Computed values

EAM (force field) gives Co4NiPt4Cu in Cm an atomic volume of 12.4 Å³ per atom.
PBEsol predicts that Ag4Zn2TiGeSe8 in C2 has an atomic volume of 24.2 Å³ per atom.
r²SCAN+rVV10 predicts that Co3Ru3Ge2Si in P-62m has an atomic volume of 12.8 Å³ per atom.
r²SCAN gives MgYPt4Al2 in R-3m an atomic volume of 17.0 Å³ per atom.
MACE-MPA-0 (machine-learned potential) predicts that MgHg2STe2 in Cm has an atomic volume of 32.5 Å³ per atom.
r²SCAN predicts that wurtzite-derived Mg2SbN3 in Cmc21 has an atomic volume of 13.5 Å³ per atom.
r²SCAN+rVV10 gives ordered In0.8Ga0.2P0.2As0.8 in Cm an atomic volume of 26.4 Å³ per atom.
r²SCAN predicts that Ga2S2Te in Cc has an atomic volume of 26.1 Å³ per atom.